First-principles data

| compound | case | theory | remark | result |
|---|---|---|---|---|
| vacancy on the C site near the SiO2-on-4H-SiC(1-100) interface | 2.0 Å into the 4H-SiC from interface 1, at a site bonded to 4 Si | HISS | one site in one model; the same calculation in HSE06 missed its lab check | effective correlation energy U (charge -1) -0.02 eV |
| interstitial O near the interface of SiO2 on the polar faces of GaN | 0.2 Å into the GaN from interface 1, the Ga face, (0001), of GaN against SiO2, bonded to 4 Ga at charge +2, bonded to 3 Ga at charge -2 | TASK | one site in one model; includes a wider rearrangement of the stack; the defect moves or rebonds away from this site; its depth differs with its charge; the same calculation in HSE06 missed its lab check | effective correlation energy U (charge +1) 0.11 eV |